RPBE run on a single W adatom on Cu(111) with Ge in a quarter of its top layer (remark: the same calculation in r2SCAN+rVV10 missed its lab check on metal adatoms; the adatom is metastable, as it's lower once it enters or rearranges the surface; functionals disagree on its spin; the added element's arrangement is assumed) finished: adatom adsorption energy, E_ads = E(slab+atom) − E(slab) − E(atom) = -2.548 eV